Within r²SCAN+rVV10, trigonal PtNiCuAl₃ intermetallic (P3m1) (+2.4% strain applied along the [11̄00] axis) (remark: doubtful) is found to have an E(ε) − E(0) of 2.635 meV atom⁻¹.
L10 MnPd (P4/mmm) (+3% strain applied along the [001] axis) was studied in HSE06, where its theoretical band gap equals 0.00 eV.